DFT results

amorphous Al2O3 with 7.2 OH per nm², reaction O-H* + MoCl5 → O-MoCl4* + HCl at a full inhibitor layer of pivalic acid (bound by tBuCOOH + OH* → C5H9O2* + H2O; 3.6 per nm²), 1.11 nm² cell, gas at 10 Pa | transition-state theory on optB88-vdW//r2SCAN+rVV10 (remark: not checked against measurements; from a constrained structure, not a true saddle; one patch of a glass that a learned potential made; the final products' energy is unknown; the slab has a lower form; with estimated vibrations) | log10(net TOF / s⁻¹) at 250 °C, without competing reactions: -41.7 | log10(net TOF / s⁻¹) at 400 °C, without competing reactions: -33.0 | log10(net TOF / s⁻¹) at 550 °C, without competing reactions: -27.4
bare Cu(111), reaction [C4H9S]* + TaCl5 → Cl* + [C4H9S]TaCl4 at a full inhibitor layer of butanethiol (bound by BuSH → C4H9S* + ½ H2; 6.1 per nm²), 1.48 nm² cell, gas at 10 Pa | transition-state theory on rev-vdW-DF2//r2SCAN+rVV10 (remark: not checked against measurements; from a constrained structure, not a true saddle; the final products' energy is unknown; the top may be a constrained point on the way into the layer; with estimated vibrations) | log10(net TOF / s⁻¹) at 250 °C, without competing reactions: -42.0 | log10(net TOF / s⁻¹) at 400 °C, without competing reactions: -32.7 | log10(net TOF / s⁻¹) at 550 °C, without competing reactions: -26.7
hydrogen-terminated silicon (110) surface with one H atom on each topmost Si, reaction PH3 → PH2* + H* (opening one of the surface's Si-Si bonds), 1.25 nm² slab cell, gas phase at 10 Pa | transition-state theory on r2SCAN+rVV10 (remark: this method missed its lab check on sticking probabilities; the product can fall back, so it assumes a further step that takes 1 s) | log10(net TOF / s⁻¹) at 150 °C, without competing reactions: -19.4 | log10(net TOF / s⁻¹) at 250 °C, without competing reactions: -15.3 | log10(net TOF / s⁻¹) at 350 °C, without competing reactions: -13.6 | log10(net TOF / s⁻¹) at 450 °C, without competing reactions: -13.1
a-HfO2 with a surface OH coverage of 6.7 per nm², reaction [C6H6N]* + MoCl5 → Cl* + [C6H6N]MoCl4 at a full inhibitor layer of aniline (bound by aniline + OH* → C6H6N* + H2O; 4.2 per nm²), less one molecule per cell,, 1.19 nm² slab cell, gas phase at 10 Pa | transition-state theory on rev-vdW-DF2//r2SCAN+rVV10 (remark: not checked against measurements; in the adsorbed product the ligand only bridges to the surface; one patch of a glass that a learned potential made; with estimated vibrations) | log10(net TOF / s⁻¹) at 250 °C, without competing reactions: 1.7 | log10(net TOF / s⁻¹) at 400 °C, without competing reactions: 1.0 | log10(net TOF / s⁻¹) at 550 °C, without competing reactions: 0.6
α-cristobalite SiO2(101) with 4.9 single silanols per nm², reaction O-H* + MoO2Cl2 → O-MoO2Cl* + HCl at a full inhibitor layer of (dimethylamino)trimethylsilane (bound by SiMe3(NMe2) + H* → SiC3H9* + C2H7N; 2.5 per nm²), 1.63 nm² cell, gas at 10 Pa | transition-state theory on r2SCAN+rVV10 (remark: not checked against measurements; with estimated vibrations) | log10(net TOF / s⁻¹) at 250 °C, without competing reactions: -7.1 | log10(net TOF / s⁻¹) at 400 °C, without competing reactions: -5.9 | log10(net TOF / s⁻¹) at 550 °C, without competing reactions: -5.2
bare Mo(110), reaction Ru(chd)(CO)3 → Ru(CO)3* + chd* (Ru(chd)(CO)3 = tricarbonyl(1,3-cyclohexadiene)ruthenium), 1.12 nm² cell, gas at 10 Pa | transition-state theory on optB88-vdW//r2SCAN+rVV10 (remark: r2SCAN+rVV10 missed its lab check on sticking probabilities; crowded by its periodic images; from a constrained structure, not a true saddle; with estimated vibrations) | log10(net TOF / s⁻¹) at 150 °C, without competing reactions: 1.8 | log10(net TOF / s⁻¹) at 250 °C, without competing reactions: 3.7 | log10(net TOF / s⁻¹) at 350 °C, without competing reactions: 3.6 | log10(net TOF / s⁻¹) at 450 °C, without competing reactions: 3.2
amorphous Si3N4 with 4.3 NH2 and 4.3 NH per 100 Å² of surface, reaction [C4H10O3Si]H* + Ru(EtCp)2 → [C4H10O3Si]Ru(EtCp)* + EtCpH (Ru(EtCp)2 = bis(ethylcyclopentadienyl)ruthenium) at a full inhibitor layer of butyltrihydroxysilane (bound by Si(nBu)(OH)3 + NH2* → SiC4H11O3* + NH3; 3.4 per nm²), 1.16 nm² slab cell, gas phase at 10 Pa | transition-state theory on ωB97M-V//r2SCAN+rVV10 (remark: not checked against measurements; its edge-sharing tetrahedra may be unusually reactive; one patch of a glass that a learned potential made; the slab has a lower form; with estimated vibrations) | log10(net TOF / s⁻¹) at 150 °C, without competing reactions: -28.3 | log10(net TOF / s⁻¹) at 250 °C, without competing reactions: -23.2 | log10(net TOF / s⁻¹) at 350 °C, without competing reactions: -19.7
bare Ru(0001), reaction RuCp2 → C10H9Ru* + H* (by C-H scission; RuCp2 = bis(cyclopentadienyl)ruthenium) at a full inhibitor layer of trimethoxy(propyl)silane (bound by Si(nPr)(OMe)3 → SiC6H15O3* + ½ H2; 1.9 per nm²), less one molecule per cell,, 1.57 nm² cell, gas at 10 Pa | transition-state theory on optB88-vdW//r2SCAN+rVV10 (remark: not checked against measurements; from a constrained structure, not a true saddle; the top may be a constrained point on the way into the layer; with estimated vibrations) | log10(net TOF / s⁻¹) at 150 °C, without competing reactions: 2.3 | log10(net TOF / s⁻¹) at 250 °C, without competing reactions: 2.2 | log10(net TOF / s⁻¹) at 350 °C, without competing reactions: 1.8
bare TiN(100), reaction [C4H7O]* + Mo(PhEt)2 → [C4H7O]Mo(PhEt)* + PhEt (Mo(PhEt)2 = bis(ethylbenzene)molybdenum) at a full inhibitor layer of butanal (bound by butanal → C4H7O* + ½ H2; 5.6 per nm²), less one molecule per cell,, 1.78 nm² cell, gas at 10 Pa | transition-state theory on optB88-vdW//r2SCAN+rVV10 (remark: not checked against measurements; from a constrained structure, not a true saddle; the true top may be higher; with estimated vibrations) | log10(net TOF / s⁻¹) at 150 °C, without competing reactions: -11.9 | log10(net TOF / s⁻¹) at 250 °C, without competing reactions: -9.4 | log10(net TOF / s⁻¹) at 350 °C, without competing reactions: -7.7
W (110), bare, reaction HfCl4 → HfCl3* + Cl* at a full inhibitor layer of (dimethylamino)dimethyl(octyl)silane (bound by SiMe2(nOct)(NMe2) → SiC11H26N* + CH3*; 1.3 per nm²), 1.48 nm² slab cell, gas phase at 10 Pa | transition-state theory on rev-vdW-DF2//r2SCAN+rVV10 (remark: not checked against measurements; from a constrained structure, not a true saddle; the product can fall back, so it assumes a further step that takes 1 s; the top may be a constrained point on the way into the layer; with estimated vibrations) | log10(net TOF / s⁻¹) at 150 °C, without competing reactions: -3.2 | log10(net TOF / s⁻¹) at 250 °C, without competing reactions: -2.8 | log10(net TOF / s⁻¹) at 350 °C, without competing reactions: -4.1